Computed values

When MgMnSeTe in Pm is calculated with DFT-PBEsol, the formation energy is -0.54 eV per atom. We ran PET-OMat-S (machine-learned potential) on LiAu₂ in P3̄m1 and found that its formation energy is -0.35 eV per atom. We ran rSCAN on Ti2Pt2GeSi in R3m (remark: doubtful: it includes the strain energy of another functional's geometry) and found that its formation energy is -1.00 eV per atom. We ran rev-vdW-DF2 on Zn₂Ge₃Cu₃O₈ in P4mm and found that its formation energy is -0.92 eV per atom. We ran r2SCAN+D3(BJ) on HgI in F4̄3m and found that its formation energy is -0.07 eV per atom. In the lab, Hg2I2 (I4/mmm) shows a formation enthalpy of -29 kcal/mol (yellow form). When CdGeCS in Pmm2 is calculated with DFT-PBE, the formation energy is 0.30 eV per atom. When Cs₂AuCuO₂ in C2/m is calculated with SevenNet-0 (machine-learned potential), the formation energy is -0.94 eV per atom. When Al8PAs6Sb in Pmm2 is calculated with PBE+D3(BJ) (remark: doubtful: it includes the strain energy of another functional's geometry), the formation energy is -0.38 eV per atom. We ran DFT (LDA) on PbTiO2Se in P4/mmm and found that its formation energy is -1.82 eV per atom. When ordered Ge₀.₅Si₀.₅O₂ in C222₁ is calculated with DFT (LDA), the formation energy is -2.44 eV per atom. When tetragonal LiInO₂ is calculated with TPSS, the formation energy is -1.78 eV per atom. We ran DFT (LDA) on TaNb₃Si₂C₆ in P3m1 (remark: doubtful: it includes the strain energy of another functional's geometry) and found that its formation energy is 0.05 eV per atom.